## TiNiSb in F-43m
GGA-PBE results
calculated bandgap energy: 0.00 eV

## BaBr4Zn in #88
r²SCAN+rVV10 results
E_form: -1.77 eV/atom

## Cd3GaSb3 in #14
r²SCAN+rVV10 results
density ρ: 6.44 g/cm3
energy relative to the most stable decomposition products: 58 meV per atom
cohesive energy of the solid: 2.25 eV/atom

## Cu7Sn3S10 in C2
GGA-PBE results
net magnetization: 0.00 μ_B/atom

## BiIn3Te6 in #6
r²SCAN+rVV10 results
E_form: -0.35 eV/atom

## Pd4Se3S in P42/nmc
HSE results
calculated bandgap energy: 0.31 eV

## BCo2Y6 in #71
GGA-PBEsol results
E_form: -0.09 eV/atom

## GaNiTb in #62
GGA-PBE results
density ρ: 8.73 g/cm3
energy relative to the most stable decomposition products: -37 meV per atom
density of states at the Fermi energy: 0.65 per eV per atom